At the HSE06 level, an N DB (two Si backbonds) + F near the Si₂N₂O/Si(001) interface (4.6 Å deep in a-Si₂N₂O, measured from interface 1) (remark: one site in one model; the site was built around H, so may be tight; a lower structure may be missing; not checked against measurements) shows a passivation energy relative to F₂ molecules (negative if exothermic) with the Fermi level at Si midgap of -0.96 eV and a passivation energy with HF, releasing 1/2 H₂ (negative if exothermic, Fermi level at Si midgap) of 1.95 eV.
According to r2SCAN, O vacancy with added F near the amorphous Al₂O₃/amorphous SiO₂ interface (1.7 Å deep in a-SiO₂, measured from interface 1) (remark: one site in one model; not checked against measurements) has a DFT reaction energy of passivation against F₂ molecules, EF at mid-gap in amorphous Al₂O₃ (negative values exothermic) of -5.38 eV and a defect passivation energy using HF precursor, 1/2 H₂ released, mid-gap Fermi level of amorphous Al₂O₃ (negative = energy released) of -2.57 eV.
At the r2SCAN level, the oxygen vacancy with added fluorine near the interface between Si₄O₅N₂ and (001) silicon (1.5 Å deep in a-Si₄O₅N₂, measured from interface 1) (remark: one site in one model; not checked against measurements) shows a passivation energy relative to F₂ molecules (negative if exothermic) with the Fermi level at Si midgap of -3.58 eV and a passivation energy with HF, releasing 1/2 H₂ (negative if exothermic, Fermi level at Si midgap) of -0.76 eV.
According to r²SCAN+rVV10, a near-interface V_O–F defect in an a-Al₂O₃/ML MoS₂ stack (1.5 Å deep in a-Al₂O₃, measured from interface 1) (remark: one site in one model; includes a wider rearrangement of the stack; a lower structure may be missing; not checked against measurements) has a passivation energy relative to molecular F₂, EF at mid-gap of single-layer MoS₂, negative when exothermic of -4.51 eV and a passivation reaction energy (negative if exothermic) from HF, releasing 1/2 H2 (Fermi level at mid-gap of monolayer MoS2) of -1.69 eV.
At the HSE06 level, a regular Si–Si bond carrying 2 additional F atoms, near the SiO₂/Si-strained Si₀.₇₅Ge₀.₂₅(001) interface (Si₀.₇₅Ge₀.₂₅ side of interface 1, d = 1.5 Å) (remark: one site in one model; includes a wider rearrangement of the stack; its depth differs with its charge; not checked against measurements) shows a passivation reaction energy relative to F₂ molecules, with the Fermi level at Si₀.₇₅Ge₀.₂₅ midgap (negative if exothermic) of -7.36 eV and a passivation reaction energy (negative if exothermic) from 2 HF, releasing H2 (Fermi level at mid-gap of Si0.75Ge0.25) of -1.55 eV.
According to HSE06, a V_N–F pair near the Si₃N₄/GaN heterointerface on the polar faces (in the GaN, 6.0 Å away from interface 2 with Si₃N₄, nitrogen face (0001̄)) (remark: one site in one model; not checked against measurements) has a passivation reaction energy relative to F₂ molecules, with the Fermi level at GaN midgap (negative if exothermic) of -4.11 eV and a passivation energy E_pass (HF in, 1/2 H₂ out, negative = exothermic) at midgap Fermi level of GaN of -1.20 eV.
According to HSE06, the V_O + 2F defect close to the orthorhombic Hf₀.₅Zr₀.₅O₂(100)/amorphous Al₂O₃ interface (0.7 Å deep in a-Al₂O₃, measured from interface 1) (remark: one site in one model; a lower structure may be missing; not checked against measurements) has a passivation energy ΔE_pass relative to gas-phase F₂ (negative = exothermic), EF at midgap of orthorhombic Hf₀.₅Zr₀.₅O₂ of -7.01 eV and a passivation reaction energy (negative if exothermic) from 2 HF, releasing H2 (Fermi level at mid-gap of orthorhombic Hf0.5Zr0.5O2) of -1.20 eV.
According to HISS, substitutional aluminum (Al_Ga) with additional fluorine near the a-HfO₂/a-InGaZnO₄ heterointerface (6.4 Å deep in a-InGaZnO₄, measured from interface 1) (remark: one site in one model; not checked against measurements) has a DFT reaction energy of passivation against F₂ molecules, EF at mid-gap in amorphous InGaZnO₄ (negative values exothermic) of -1.65 eV and a defect passivation energy using HF precursor, 1/2 H₂ released, mid-gap Fermi level of amorphous InGaZnO₄ (negative = energy released) of 1.39 eV.